According to rev-vdW-DF2, the CoH(PF3) adsorbate on Co(0001) (remark: a ligand is bound by another atom than usual; some starts fell apart, so it may be short-lived) has a nearest-neighbor distance from adsorbate Co to surface Co of 2.20 Å, a nearest surface Co distance from adsorbate P of 2.04 Å, a nearest surface Co distance from adsorbate H of 1.77 Å, a maximum F–P bond distance in the adsorbate of 1.70 Å, a Co–F bond length in the adsorbate of 2.14 Å and a Co–H bond length in the adsorbate of 1.75 Å.

According to rev-vdW-DF2, CoH(PF2)(PF3) adsorbed on Al/Co-terminated CoAl(110) has a nearest-neighbor distance from adsorbate Co to surface Co of 2.32 Å, a nearest surface Al distance from adsorbate Co of 2.44 Å, a nearest surface Co distance from adsorbate P of 2.09 Å, a nearest surface Co distance from adsorbate H of 1.60 Å, a maximum Co–P bond distance in the adsorbate of 2.05 Å and a maximum F–P bond distance in the adsorbate of 1.61 Å.